First-principles data

compound; space group; system; experiment; functional; remark; result
ferroelectric LiTaO3; R3c; -3% [0001] uniaxial strain; unstrained LiTaO3 (R3c): band gap 4.7 eV; DD-PBE0; -; calculated bandgap 5.8 eV
FrRb2I2Br; Cm; -; -; hybrid DFT (HSE06); -; calculated bandgap 4.7 eV
Ta2Nb2Co4Si3Ge; I-42m; -; -; DFT (PBEsol); -; formation energy -0.7 eV/atom
Al4N3P; P-43m; P = 4 GPa; -; DFT (PBEsol); without LO-TO splitting; highest phonon wavenumber at q = 0 (without LO–TO splitting) 584 cm-1